DFT results

At the PBEsol+DMFT level, L10 AgPd (P4/mmm, tetragonal) (periodic 1/1 multilayer) shows a highest long-lived on-site d-electron moment in the paramagnetic (PM) phase of 0.029 Bohr magnetons, a highest instantaneous on-site magnetic moment of the d electrons of 0.574 Bohr magnetons and an effective mass enhancement of 1.046.
According to HSE06 hybrid DFT, Ba4ZnCuO6 (C2/m, monoclinic) has a calculated VBM–CBM gap of 2.16 eV.